r²SCAN predicts that the (112) surface of Ti4CO (I41md) has a γ_surf of 2.42 J m-2. HSE06, as a correction to r²SCAN+rVV10 predicts that the (102) chalcopyrite-type CuPN2 surface (remark: a learned potential puts a cut that couldn't be used 0.13 J/m² lower) has an E_vac − E_VBM (HSE06) of 5.97 eV and an E_vac − E_CBM (HSE06, most stable face) of 2.72 eV. HSE predicts that SnIn2ZnP4 (I-42m, no. 121) has a cell volume per atom of 24.2 Å^3/atom. r²SCAN gives GaPt3Na2 (R-3m, no. 166) a modulus of rigidity of 53 GPa and a Young's modulus (Y) of 138 GPa. r²SCAN gives Pd6Ca2Sb (R-3m, no. 166) a net magnetization of 0.00 μB/atom. r²SCAN+rVV10 gives the (110) surface of La3AlO6 (Cmc21) an ionization potential of 4.80 eV. RPBE predicts that the (0001) D019 GaMn3 surface (slab: large) has a DFT (RPBE) adsorption energy for N* of -0.82 eV, a DFT (RPBE) adsorption energy for O* of -1.01 eV and a RPBE adsorption energy of N relative to that of O of 0.19 eV. r²SCAN gives TiHf2N (P63/mmc, no. 194) an incompressibility of 157 GPa.